Calculated properties

r2SCAN+rVV10 run on Zn3SnGe2Sb2Te2 (I-4m2), (001) surface finished: E_surf = 0.57 J/m^2
r2SCAN+U run on CrTc2O2F7 (#15), (100) surface plane finished: E_surf = 0.82 J/m^2
r2SCAN run on ZrMo3B2C2 (#38), (001) surface plane finished: E_surf = 2.16 J/m^2
r2SCAN run on AgInS2 (Fd-3m), (210) surface finished: E_surf = 0.43 J/m^2
r2SCAN+rVV10 run on Te2O4I (#2), (102) surface plane finished: E_surf = 0.23 J/m^2
r2SCAN run on Hf3TaFe8 (#156), (20-21) surface plane finished: E_surf = 2.66 J/m^2
r2SCAN run on Ca2MnNbO6 (#1), (100) surface plane finished: E_surf = 1.21 J/m^2
r2SCAN run on Mn3SiB (#187), (20-21) surface plane finished: E_surf = 1.77 J/m^2
r2SCAN run on Nb15Al3Sn2 (P2/m), (11-1) surface finished: E_surf = 2.22 J/m^2
r2SCAN+U run on LiNi(SO4)F (lithium nickel fluorosulfate) (#2), (01-1) surface plane finished: E_surf = 0.60 J/m^2
r2SCAN+rVV10 run on GaSe (gallium(II) selenide) (#82), (301) surface plane finished: E_surf = 0.52 J/m^2
r2SCAN+rVV10 run on K3TiTe3 (#64), (001) surface plane finished: E_surf = 0.20 J/m^2
r2SCAN+rVV10 run on Ag3CuTeS (#4), (001) surface plane finished: E_surf = 0.51 J/m^2
PBEsol run on MoCrRu4ZnAl (#123), (102) surface plane finished: E_surf = 2.93 J/m^2
r2SCAN run on Ba2(SO5)(SO3) (Pm), (001) surface (remark: perhaps lowered by a distortion) finished: E_surf = 0.33 J/m^2
r2SCAN+rVV10 run on Mn3Te2Cl4 (#14), (11-1) surface plane (remark: may be polar) finished: E_surf = 0.32 J/m^2
r2SCAN run on Nb3Al (triniobium aluminide) (#86), (120) surface plane finished: E_surf = 2.08 J/m^2
PBEsol run on MnRhAl2 (#139), (213) surface plane finished: E_surf = 2.12 J/m^2
r2SCAN run on Mo6Co5Si7 (C2/m), (110) surface, no spin finished: E_surf = 2.57 J/m^2
r2SCAN+rVV10 run on Zn2SnSb2Te (#156), (10-11) surface plane finished: E_surf = 0.57 J/m^2
r2SCAN run on Be3Zn3P4 (#25), (102) surface plane finished: E_surf = 0.53 J/m^2
r2SCAN run on YCuZrS4 (#74), (001) surface plane finished: E_surf = 0.65 J/m^2
r2SCAN run on VPd5S (#123), (001) surface plane finished: E_surf = 0.45 J/m^2
r2SCAN run on Nb2V5BeSiB4 (#124), (100) surface plane finished: E_surf = 3.09 J/m^2
r2SCAN run on BeB12N2 (R-3m), (0001) surface (remark: may be polar) finished: E_surf = 3.06 J/m^2
r2SCAN run on LuScVFe3 (#198), (211) surface plane finished: E_surf = 1.98 J/m^2
r2SCAN run on Ag2Co(SO4)F3 (#1), (1-10) surface plane finished: E_surf = 0.32 J/m^2
r2SCAN+rVV10 run on Th3P4-type Th3As4, (100) surface plane finished: E_surf = 1.43 J/m^2
r2SCAN+rVV10 run on CsCuTe3 (#15), (021) surface plane finished: E_surf = 0.28 J/m^2
r2SCAN run on Ti4MnIn2Al (#123), (001) surface plane finished: E_surf = 1.75 J/m^2
PBEsol run on CrTi2N3 (Immm), (001) surface finished: E_surf = 1.32 J/m^2
r2SCAN run on Ca2Y2MnFeZr2O12 (#9), (221) surface plane (remark: may be polar) finished: E_surf = 1.27 J/m^2